Simulation summary

The (110) surface plane of NiCu2Zn3 (space group P4/mmm, #123) (7.5 Å thick film) was studied in MS1 (remark: doubtful: it includes the strain energy of another functional's geometry), where its surface energy equals 1.5 J/m².

Within r2SCAN+rVV10, the (11-20) surface of FeCoNi2 (space group P-3m1) (3.7 Å film) (remark: doubtful: it includes the strain energy of another functional's geometry) is found to have a surface energy of 2.7 J/m².

The (001) surface of Nb3Ga2C (space group P4132) (7.0 Å film) was studied in WC (remark: doubtful: it includes the strain energy of another functional's geometry), where its surface energy equals 2.7 J/m².

The (10-10) surface plane of CuIn6Sb2 (space group P-62m, #189) (13.6 Å thick film) was studied in DFT (LDA) (remark: doubtful: it includes the strain energy of another functional's geometry), where its surface energy equals 0.5 J/m².